Within RPBE at r2SCAN's lattice, N on O's site next to interstitial H in Cu2O (space group Pn-3m) (charge 0, Cs symmetry, local vibrational mode: the 3rd highest of 5, a bend or wag of H across its bond to N) (remark: the structure may be metastable in r2SCAN) is found to have a mode frequency (harmonic) of 791 cm-1.
The band of the Si-O stretch of OH bonded to Si (mixed with the bend of OH bonded to Si; motion of the slab's own bonds; 6 modes per cell) at the reacting site before the step O-H* + SiMe3(OMe) → O-SiMe2(OMe)* + CH4 on OH-terminated α-cristobalite SiO2(101) with 4.9 single Si-OH groups per nm² (lateral cell size 1.6 nm²) was studied in rev-vdW-DF2 (remark: such values missed their lab check in r2SCAN+rVV10), where its intensity-weighted harmonic frequency ΣI_iω_i/ΣI_i equals 894 cm-1.
The band of the O-H stretch of hydrogen-bonded OH bonded to two Hf (the 3rd highest in wavenumber of 3 such; one mode per cell) at the reacting site before the step O-H* + (O)2HfCl2* → (O)3HfCl* + HCl (earlier: HfCl4 binds at O-H and loses Cl as HCl, then the grafted group loses Cl as HCl to another O-H; one surface proton had also moved) on hydroxyl-covered monoclinic HfO2(001) with 7.6 bridged OH groups per nm² (lateral cell size 1.1 nm²) was studied in rev-vdW-DF2 (remark: such values missed their lab check in r2SCAN+rVV10), where its harmonic normal-mode frequency equals 2865 cm-1.
The band of the antisymmetric C-H stretch of CH3 bonded to N (2 modes per cell) at the reacting site before the step SiMe3* → SiMe2* + Me* (earlier: SiMe3(NMe2) dissociates at its bond to NMe2) on Ir(111) with no preadsorbed species (lateral cell size 1.0 nm²) was studied in r2SCAN+rVV10 (remark: such values missed their lab check in r2SCAN+rVV10), where its intensity-weighted harmonic frequency ΣI_iω_i/ΣI_i equals 3064 cm-1, its anharmonic vibrational frequency in the Morse approximation equals 2899 cm-1 and its harmonic frequency of the deuterated isotopologue (D replacing H) equals 2272 cm-1.
The band of the rock of CH2 bonded to C and Si (mixed with the rock of CH3 bonded to C; rock of CH2 bonded to two C; the higher in wavenumber of 2 such; one mode per cell) at the reacting site after the step O-H* + Si(nPr)Cl3 → O-Si(nPr)Cl2* + HCl on hydroxyl-terminated α-Al2O3(0001) (15.3 μ-OH/nm²) (lateral cell size 1.4 nm²) was studied in rev-vdW-DF2 (remark: such values missed their lab check in r2SCAN+rVV10; the product may have lower forms), where its harmonic normal-mode frequency equals 790 cm-1.
The band of the umbrella of CH3 bonded to N (2 modes per cell) at the reacting site after the step N-Hf(NH2)(NMe2)2* + NH3 → N-Hf(NH2)2(NMe2)* + HNMe2 (earlier: Hf(NMe2)4 binds at N-H and loses NMe2 as HNMe2, then NH3 replaces the grafted group's NMe2 with NH2, releasing HNMe2) on β-Si3N4(0001) functionalized with NH2 at 6.0/nm² and NH at 6.0/nm² (lateral cell size 1.5 nm²) was studied in rev-vdW-DF2 (remark: such values missed their lab check in r2SCAN+rVV10; the product may have lower forms), where its intensity-weighted harmonic frequency ΣI_iω_i/ΣI_i equals 1407 cm-1.
Within DFT (r2SCAN), the (Y_Ca–H_i) defect complex in cubic calcium fluoride (charge 0, C4v symmetry, local vibrational mode: the highest of 3, mainly a stretch of Y-H) is found to have a mode frequency (harmonic) of 1075 cm-1 and a harmonic vibrational frequency of the deuterated defect (H → D) of 774 cm-1.
Within r2SCAN+rVV10, the band of the antisymmetric C-H stretch of CH3 bonded to Si (the higher in wavenumber of 2 such; 2 modes per cell) at the reacting site after the step SiMe3(NMe2) → SiMe3* + NMe2* on Al(111) with no preadsorbed species (lateral cell size 1.1 nm²) (remark: such values missed their lab check in r2SCAN+rVV10; the product may have lower forms) is found to have an intensity-weighted harmonic frequency ΣI_iω_i/ΣI_i of 3124 cm-1, an anharmonic vibrational frequency in the Morse approximation of 2997 cm-1 and a harmonic frequency of the deuterated isotopologue (D replacing H) of 2308 cm-1.
Within DFT (r2SCAN), the (Mg_Sc–N_O) defect complex in bixbyite scandium oxide (charge 0, C1 symmetry, local vibrational mode: the only one) (remark: its lab check passed, but had no case like this) is found to have a mode frequency (harmonic) of 760 cm-1, a localised-mode wavenumber in the harmonic approximation for ¹⁵N rather than ¹⁴N on the defect's N site of 746 cm-1 and a ¹⁸O-labelled mode wavenumber in the harmonic approximation (label replacing one ¹⁶O at 1.56 Å from the N of the defect) of 750 cm-1.
The band of the Ti-Cl stretch of Cl bonded to Ti (mixed with the Ti-Cl stretch of Cl bonded to Ga and Ti; Zn-O stretch of OH bonded to two Zn; the lower in wavenumber of 2 such; one mode per cell) at the reacting site after the step O-H* + TiCl4 → O-TiCl3* + HCl on a-InGaZnO4 with 6.9 surface OH sites per nm² (lateral cell size 1.2 nm²) was studied in rev-vdW-DF2 (remark: such values missed their lab check in r2SCAN+rVV10; one small patch, and a learned potential made the glass; the product may have lower forms; less sure, as it couples to atoms that were held), where its harmonic normal-mode frequency equals 372 cm-1.
Within HSE06 at r2SCAN's lattice, a P_Ga center in zinc-blende gallium phosphide (space group F-43m) (charge 0, C3v symmetry, local vibrational mode: the highest of 3, 2-fold degenerate) is found to have a harmonic wavenumber for a supercell of 64 lattice sites with single-k-point sampling of 473 cm-1.
Within r2SCAN+rVV10, a gain peak (mostly the C-O stretch of CO bonded to W; the higher in wavenumber of 2 such) in the infrared difference spectrum (after less before, reacting groups only, field normal to the surface, 20 cm-1 line width) of the step W(CO)6 → W(CO)5* + CO* on bare Ru(0001) (1.0 nm² cell) (remark: such values missed their lab check in r2SCAN+rVV10; the product may have lower forms) is found to have a harmonic normal-mode frequency of 2106 cm-1.